PBEsol predicts that full-Heusler TaFe₂Al (space group Fm3̄m) has a density of 10.63 g/cm³, a nearest-neighbor distance averaged over all atoms of 2.531 Å, an a-axis length of 5.846 Å and a mean bond length between the Ta site and its 8 nearest neighbours of 2.531 Å. PET-OMAD-S (machine-learned potential) predicts that CdBe5S3Te3 (space group P3m1) has a compression modulus of 65 GPa. PBEsol predicts that InGa₅N₆ (space group Cm) (+3% [100] uniaxial strain) has a volume of 12.2 A^3/atom. PBE predicts that Co2SiO4 (space group Fd-3m) (+1% biaxial strain in the (001) plane) has a net magnetization of 0.86 μB per atom.